First-principles data

Task: estimate the r2SCAN result for a neutral platinum-site vacancy (site 2 of 4) in tetragonal Ta2Pt9Ag (P4/mmm, no. 123) (24-atom cell, from the pure elements).
Answer: formation enthalpy 1.96 eV